Computed values

We ran HSE on rhombohedral Cs<sub>2</sub>PbBi<sub>2</sub>Te<sub>5</sub> in R3m and found that its computed band gap is 1.2 eV.